Q: What does PBE give for MgCd2S2Se in P3m1?
A: The enthalpy of formation is -0.85 eV per atom.

Q: What does PBE give for infinite-layer CoCaO2 in No. 123 (-1.6% uniaxial strain along [100])?
A: The computed E_gap is 0.00 eV.